DFT results

Task: estimate the r²SCAN result for HfPtBe in P6₃/mmc.
Answer: net magnetization 0.00 μ_B/atom

Q: What does PBE give for PbGeS3 in P21/c?
A: The net magnetization is 0.00 μ_B/atom.

Q: What does r²SCAN+rVV10 give for Si₃AsP₂ in P6̄2m?
A: The net magnetization is 0.00 μ_B/atom.

Q: What does r²SCAN give for Ti₄AlAs in I422?
A: The net magnetization is 0.00 μ_B/atom.

Q: What does r²SCAN give for Mn4CoGa in Imm2 (remark: the magnetic order is undecided)?
A: The net magnetization is 0.83 μ_B/atom.

Task: estimate the r²SCAN result for sodium lutetium sulfide (NaLuS₂) in C2/m.
Answer: net magnetization 0.00 μ_B/atom

Q: What does PBE give for Heusler Ru₂TiSn in Fm3̄m?
A: The net magnetization is 0.00 μ_B/atom.

Q: What does PBE give for CH₂O₂ in Pna2₁?
A: The net magnetization is 0.00 μ_B/atom.